DFT results

transition-state theory with Eckart tunneling on r²SCAN-D4//ωB97X-D3(BJ) run on gas-phase ligand exchange Co(tmeda)Cl2 + SiH2I2 → Co(tmeda)ClI + SiH2ClI, tmeda: tetramethylethylenediamine (remark: not checked against measurements) finished: log₁₀ of the rate coefficient in cm³ molecule⁻¹ s⁻¹ at 100 °C in the high-pressure limit = -22.9, log₁₀ of the rate coefficient in cm³ molecule⁻¹ s⁻¹ at 200 °C in the high-pressure limit = -21.5, log₁₀ of the rate coefficient in cm³ molecule⁻¹ s⁻¹ at 300 °C in the high-pressure limit = -20.6, log₁₀ of the rate coefficient in cm³ molecule⁻¹ s⁻¹ at 400 °C in the high-pressure limit = -20.0
transition-state theory with Eckart tunneling on PBE0-D3(BJ)//ωB97X-D3(BJ) run on gas-phase reaction Si(CH3)4 + CH3CH2OH → Si(CH3)3(OCH2CH3) + CH4 (remark: the same calculation in ωB97M-V missed its lab check on rates) finished: log₁₀ of the rate coefficient in cm³ molecule⁻¹ s⁻¹ at 100 °C in the high-pressure limit = -39.7, log₁₀ of the rate coefficient in cm³ molecule⁻¹ s⁻¹ at 200 °C in the high-pressure limit = -34.4, log₁₀ of the rate coefficient in cm³ molecule⁻¹ s⁻¹ at 300 °C in the high-pressure limit = -30.9, log₁₀ of the rate coefficient in cm³ molecule⁻¹ s⁻¹ at 400 °C in the high-pressure limit = -28.4